Calculated properties

| formula | system | functional | remark | E(TS) − E(adsorbed reactants) [eV] | effective barrier (largest energy rise from an earlier to a later state along the pathway, including desorption) [eV] |
|---|---|---|---|---|---|
| amorphous SiO2 with 4.1 OH per nm² | etch step (*O)2SiF2 + HCl(g) + NH3(g) → (*O)SiClF2 + *OH + NH3(g) (HCl breaking the Si-O back bond, with NH3 as the proton's relay; once the site has reacted with 1 HF), at the Si that starts bonded to F at 1.57, F at 1.58, O at 1.60 and O at 1.61 Å, whose 1.61 Å bond breaks, 1.45 nm² cell | HSE06-D3(BJ)//r2SCAN+rVV10 with a ωB97M-V cluster correction | r2SCAN+rVV10 missed its lab check on barriers; a higher saddle may lie on the way; a proton is already shared or passed in the adsorbed state; one patch of a glass that a learned potential made; one site of one small amorphous model; the saddle covers only a later part of the step; the surface is metastable, as it has a lower form | 1.39 | 1.91 |